Computed values

compound & symmetry & case & functional & remark & result \\
\hline
monoclinic WHfSi2O8 & Pm & - & PBE & - & mean distance between the hafnium site and the 6 closest atoms 2.066 Å \\
tetragonal Ba2SrTi3O9 & P4/mmm & under uniaxial strain of +1% in the [001] direction, other dimensions fixed & HSE06 & - & calculated energy gap 3.10 eV \\
tetragonal SiMoN2 & P4/mmm & - & PBEsol & - & incompressibility 264 GPa \\
tetragonal barium aluminum tantalate & P4/mmm & - & PBE & without LO-TO splitting & ω_max(Γ) 675 cm-1 \\